DFT results

Q: What does PBEsol give for platinum digermanide (Pnnm, No. 58) (+1.2% uniaxial strain parallel to [001])?
A: The N(E) within ~0.2 eV of EF is 0.375 states/eV per atom, the energy relative to the unstrained structure is 0.921 meV/atom and the longitudinal stress in uniaxial tension (+) or compression (−) is 1.153 GPa.